Simulation summary

DFT-r2SCAN predicts that CuAlF6 (space group R-3) (at 600 K) has a frequency below which heat is carried in 100 nm grains (50%) of 111 cm-1 and a frequency below which heat is carried in 100 nm grains (90%) of 321 cm-1.